First-principles data

- clean m-ZrO₂(-111), Cl atom (bonded to 2 Zr of the surface) of reacted SOCl2 (split into ClOS (on O and Zr) and Cl (on Zr)), θ = 0.75 nm⁻²: r2SCAN on r2SCAN+rVV10 geometries (remark: other products may be lower) Bader effective charge of chlorine in the ground state -0.68 e, q_Bader(Cl) with the core hole (hole charge included) 0.01 e, Bader electrons gained by the adsorbate upon core-hole creation (overestimates the charge transfer) 0.24
- GaSb, Br-on-Sb substitution (Br(Sb)), under the most favourable growth conditions for the dopant, Δμ_Br = -1.26 eV and Δμ_Sb = -0.42 eV relative to the elemental phases: r2SCAN+rVV10 with HSE06 band edges (remark: an unsure finite-size correction; not converged with the cell's size; not checked against measurements) defect formation energy at the valence band maximum (q = 0) 2.35 eV